compound  space group  case  functional  γ_surf [J/m2]
AlBN2  R3m  (11-20) surface, 4.3 Å film  DFT-HSE06  1.7